Formula; Symmetry; System; Method; Remark; Result
2H-WS₂; P6₃/mmc; N-for-S substitution (N_{S}), polytype 2H, measured unit-cell dimensions, charge q = -1; DFT-r2SCAN; such values missed their lab check, which had only other elements; "W 4f binding-energy shift from the defect-free crystal in the initial-state approximation (average of 3 atoms 2.0 Å from the defect center) -0.47 eV; defect-induced change in the 2p binding energy of one sulfur atom 2.8 Å from the center of the defect (initial-state model, relative to the perfect crystal) -0.60 eV; S 2p binding-energy shift from the defect-free crystal in the initial-state approximation (average of 6 atoms 3.1 Å from the defect center) -0.51 eV; W 4f binding-energy shift from the defect-free crystal in the initial-state approximation (average of 3 atoms 3.8 Å from the defect center) -0.40 eV; S 2p binding-energy shift from the defect-free crystal in the initial-state approximation (average of 2 atoms 4.0 Å from the defect center) -0.20 eV"
monoclinic Co₂Al₉; P2₁/c; -; rev-vdW-DF2; -; "nearest-neighbor Al-Al distance 2.693 Å; nearest Al–Co separation 2.373 Å"
Al(CH2CHCH2)(N(CH3)2)2 adsorbed on Al/Rh-terminated RhAl(110); -; -; RPBE//rev-vdW-DF2; the same calculation in rev-vdW-DF2 missed its lab check; "E_ads (negative if bound) -1.07 eV; formation energy w.r.t. Al(s) + CH₄(g) + NH₃(g) + H₂(g) 6.88 eV"
amorphous SiO₂ film surface with an areal OH density of 4.1/nm²; -; "Mo(CO)6 adsorbed on a full inhibitor layer of 1,2,4-triazole (bound by triazole + OH* → C2H2N3* + H2O; 3.4 per nm²), supercell area of 1.45 nm²"; transition-state theory on rev-vdW-DF2//r²SCAN+rVV10; "not checked against measurements; one patch of a glass that a learned potential made; the slab has a lower form; with estimated vibrations"; "Arrhenius activation energy of molecular desorption at 250 °C 0.38 eV; decadic logarithm of the molecular desorption rate constant in s⁻¹ at 150 °C 11.9; decadic logarithm of the molecular desorption rate constant in s⁻¹ at 250 °C 12.8"
amorphous In-Ga-Zn oxide (In:Ga:Zn = 2:1:2); -; "O atom (bonded to 4 Zn; 3.86 Å from the defect) at interstitial H (charge -1; as a hydroxyl; nearest metals Zn at 2.4 Å, In at 2.5 Å, Zn at 2.7 Å, Zn at 2.7 Å and In at 2.9 Å)"; DFT-r2SCAN; "such values missed their lab check; a learned potential made the glass; metals trap two of the electrons, and in HSE06 such forms are almost never as stable as charge +1; includes a lasting rearrangement of the glass"; "¹⁷O C_Q 2.96 MHz; EFG asymmetry parameter η 0.80"
silicon (100)-(2×1) surface with one NH₂ group and one hydrogen atom per dimer and the groups lined up on one side of the row; -; band of the rock of NH2 bonded to Si (2 modes per cell) at the reacting site after the step N-H* + HfCl4 → N-HfCl3* + HCl, simulation cell of 1.2 nm²; DFT-PBEsol; "not checked against measurements; the product may have lower forms; rough, from few k-points"; per-cell infrared absorption intensity summed over x and y in the surface plane 140 km/mol
hydroxylated monoclinic HfO2(001), with 7.6 bridging OH per nm², after adsorbing 3.8 HF per nm²; -; removal of one surface atom as HfF4(g), 1.05 nm² cell; rev-vdW-DF2//r²SCAN+rVV10; "not checked against measurements; an upper bound"; ΔE_removal at the most favorable site found, with any ligands drawn from the surface 5.43 eV
Al on Si's site near the interface of nitrided SiO2 on the polar faces of 4H-SiC; -; 3.1 Å into the 4H-SiC from interface 1, the Si face, (0001), of 4H-SiC against nitrided SiO2; HISS; "one site in one model; the same calculation in HSE06 missed its lab check"; thermodynamic transition level ε(0/-1) relative to the 4H-SiC valence band maximum 0.26 eV
amorphous phase of In-Ga-Zn-O with 1:1:4 cation stoichiometry; -; "O atom (of a hydroxyl; neighbours Zn at 1.96 Å (which has 4 O), Zn at 2.01 Å (4 O), In at 2.36 Å (5 O); H at 0.980 Å; 0.98 Å from the defect) at interstitial H (charge +1; as a hydroxyl; nearest metals Zn at 2.3 Å, Zn at 2.4 Å, Zn at 2.5 Å, Zn at 2.6 Å and In at 2.7 Å)"; r²SCAN ΔSCF; "a learned potential made the glass; without the cell's charged background, about 0.2 eV higher per unit of positive charge"; ΔBE(O 1s) relative to the O mean in the defect-free film 1.96 eV
gas-phase DEA channel BH(OH) + e⁻ → BH⁻ + OH; -; -; CCSD(T)//ωB97X-D3(BJ); not checked against measurements; 0 K thermochemical threshold energy 5.34 eV
FSG dielectric (SiOF) with [F] = 7 at.% (Si₃₆F₈O₆₈); -; reaction Si-O + HF → Si-F + H-O of one molecule with one Si-O bond, single site selected for low ETS, d(Si–O) = 1.62 Å, θ(Si–O–Si) = 122°, attacked Si bonded to 1 F + 3 O, leaving O to 2 Si; PBE0-D3(BJ) on r²SCAN+rVV10 geometries; "barely checked against measurements; the glass is a bond-switching model; probably about 0.2 eV too low, to judge by coupled cluster on molecules; the attacked bond doesn't fully break"; "saddle-point energy (isolated molecule + pristine glass taken as zero) 0.73 eV; ETS − E(lowest state of the molecule beside the bond) 1.04 eV"
InGaZnO₄ (amorphous, low density, 5.53 g/cm³); -; In atom (bonded to 5 O at 2.03 to 2.29 Å), defect-free quenched configuration #4; DFT-r2SCAN; "such values missed their lab check, which had only other elements; a learned potential made the glass"; "¹¹⁵In nuclear quadrupole coupling constant (C_Q) -216 MHz; EFG asymmetry parameter η 0.63"
N on O's site in amorphous Ga-Zn oxide (Ga:Zn = 1:5); -; at an O site originally bonded to Ga at 1.84 Å, Zn at 1.96 Å, Zn at 2.06 Å, Zn at 2.15 Å; DFT-HSE06; "a learned potential made the glass; not checked against measurements, and a related check on crystals missed; the RPA puts such levels lower in energy; one site in one model"; (+/-) CTL below the CBM 1.46 eV
HfCl₄ on Mo(110) precovered with 0.5 ML O in threefold hollow sites, (2×1) cell; -; coverage 0.89 per nm², reacted: split into HfCl3 (on Mo and O) and Cl (on Mo), 1 Hf-Cl bond opened; vdW-DF2; "not checked against measurements; other products may be lower"; reactive adsorption energy E_ads vs. gas-phase adsorbate (more negative = stronger binding) -1.52 eV
amorphous phase of In-Ga-Zn-O with 2:2:1 cation stoichiometry; -; "O atom (bonded to 3 In; 2.97 Å from the defect) at interstitial H (charge -1; as a hydroxyl; nearest metals In at 2.6 Å, In at 2.6 Å, In at 2.7 Å, Ga at 2.8 Å and In at 2.8 Å)"; LAK on r²SCAN geometries; "such values missed their lab check; a learned potential made the glass; it may ionize in a larger cell; metals trap two of the electrons, and in HSE06 such forms are almost never as stable as charge +1"; ¹⁷O C_Q 3.85 MHz
zincite (ZnO); -; Cu-for-Zn substitution (Cu_{Zn}), charge +1, spin 1, about C1 symmetry, nucleus: Zn with 4 O at 1.95 to 2.04 Å, 3.21 Å from the atom with the most spin; DFT-HSE06; the isotropic part lacks core polarization; "⁶⁷Zn isotropic hyperfine interaction A_iso -3.44 MHz; axial component (A∥ − A_iso)/2 of the ⁶⁷Zn hyperfine tensor 0.53 MHz"
Ir(111), with a quarter layer of O in fcc hollows (2×2); -; "surface O atom (bonded to Ir, and to B of the adsorbate; 0.8 Å above the adsorbate-free surface's top heavy atom) beside intact adsorbed BCl3, coverage 0.98 per nm²"; r²SCAN on r²SCAN+rVV10 geometries; "partly dissociated, with a bond stretched by over 18%; a bond of the surface opens"; "ground-state QTAIM charge of O -1.30 e; final-state partial charge on O from Bader analysis, including the charge of the core hole -0.84 e"
the gas-phase ion-pair formation e⁻ + GeF4(NH3) → GeF3(NH3)⁺ + F⁻ + e⁻; -; -; B2GP-PLYP-D3(BJ)//ωB97X-D3(BJ); not checked against measurements; 0 K thermochemical threshold energy 8.90 eV
amorphous Ga-Zn oxide (Ga:Zn = 5:1); -; "Ga atom (bonded to 4 O; 3.52 Å from the defect) at an O vacancy holding one H (charge +1; as H on metal; the missing O was bonded to 3 Ga; nearest metals Ga at 1.8 Å, Ga at 2.2 Å, Ga at 2.4 Å, Ga at 3.3 Å and Ga at 3.5 Å)"; LAK on r²SCAN geometries; "such values missed their lab check; a learned potential made the glass"; ⁷¹Ga quadrupolar coupling constant C_Q 11.8 MHz
bare Cu(111); -; intact adsorbed BuNH2, coverage 1.14 per nm²; r²SCAN on r²SCAN+rVV10 geometries; -; work function with the adsorbate present 3.62 eV
wurtzite Al0.75Sc0.25N with Hf on 2.08% of the cation sites and C on 2.08% of the anion sites; -; stress-free, one quasi-random Al35Sc12HfCN47 cell; r²SCAN+rVV10; this method missed its lab check; "high-frequency dielectric constant perpendicular to the c axis 4.90; ion-clamped dielectric constant parallel to c 5.18"
interstitial H in amorphous In-Ga-Zn oxide (In:Ga:Zn = 3:1:1); -; charge -1, with H bonded to Zn at 1.61 Å, In at 1.86 Å, and 2.13 Å from the nearest O; DFT-r2SCAN; "a learned potential made the glass; this method's wavenumbers just missed their lab check"; "maximum harmonic vibrational wavenumber of H 1673 1/cm; Bader atomic charge of H -0.37 e"
solid Bi(OtBu)3; -; crystal of discrete molecules, P63, 6 f.u. per primitive cell; rev-vdW-DF2; "this method missed its lab check on differences between like compounds; melting and decomposition are ignored; this method overstates metal-organics' vapor pressures, on average over tenfold; this functional's sublimation energies depend on the pseudopotentials"; "log10 of the vapor pressure in Pa at 25 °C -2.5; log10 of the vapor pressure in Pa at 75 °C 0.4; log10 of the vapor pressure in Pa at 125 °C 2.6; log10 of the vapor pressure in Pa at 175 °C 4.2; T_sub at a vapor pressure of 1 Torr 386 K"
amorphous phase of In-Ga-Zn-O with 2:1:1 cation stoichiometry; -; "O atom (bonded to 3 In and 1 Zn; 3.13 Å from the defect) at an O vacancy holding one H (charge +1; as H on metal; the missing O was bonded to 2 In and 2 Zn; nearest metals Zn at 2.0 Å, In at 2.2 Å, In at 2.2 Å, Zn at 2.5 Å and Zn at 3.5 Å)"; DFT-r2SCAN; "not checked against measurements; a learned potential made the glass; without the cell's charged background, about 0.2 eV higher per unit of positive charge; with the core hole its sign may differ"; "initial-state contribution to the O 1s binding energy shift from the average over O atoms in the defect-free film 0.42 eV; initial-state O 1s core-level shift (CLS) from the same atom's binding energy in the pristine structure 0.31 eV"